Calculated properties

Within r2SCAN, ZnAl₇ (space group P4/mmm) is found to have a lowest optical phonon at the zone centre (negative if imaginary) of 118.5 cm⁻¹. TaN (space group P63/mmc) (-4.5% biaxial strain in the (0001) plane) was studied in optB88-vdW, where its lowest optical phonon at the zone centre (negative if imaginary) equals 154.4 cm⁻¹. InGa₄AlP₆ (space group R3) was studied in r2SCAN+D3(BJ), where its lowest optical phonon at the zone centre (negative if imaginary) equals 74.17 cm⁻¹, its mean electronic relative permittivity equals 8.929 and its long-wavelength refractive index (mean over directions) equals 2.988. Within MACE-MPA-0 (machine-learned potential), NaScMn₂O₆ (space group I4̄2m) (remark: not the ground state) is found to have a lowest optical phonon at the zone centre (negative if imaginary) of -258.9 cm⁻¹.